First-principles data

- CsCl-type NiAl: MS-PBEl N(E) within ~0.2 eV of E_F 0.409 states/eV per atom, avg. Fermi velocity v_F 7.067 10⁵ m/s
- SrRu2S4O2 (C2), +2% biaxial strain in the (001) plane, other dimensions held: r²SCAN N(E) within ~0.2 eV of E_F 0.465 states/eV per atom, strain energy 9.568 meV per atom, average in-plane normal stress (+ tensile, − compressive) 3.912 GPa
- monoclinic SiO2 (C2), (010) biaxial strain, ε = -1.6%: HSE06 cell parameter a 5.021 Å, unit-cell edge length b 8.736 Å, lattice constant c 8.231 Å, density ρ 2.212 g/cc, average nearest-neighbour interatomic distance 1.607 Å, shortest Si nearest-neighbour distance 1.603 Å; vs expt.: unstrained SiO2 (amorphous, fused quartz fiber): density 2.2 g/cm³
- B2 RuAl (Pm-3m), -1.5% biaxial strain in the (110) plane: LDA N(E) within ~0.2 eV of E_F 0.733 states/eV per atom, avg. Fermi velocity v_F 5.913 10⁵ m/s, strain energy 8.643 meV per atom, average in-plane normal stress (+ tensile, − compressive) -7.159 GPa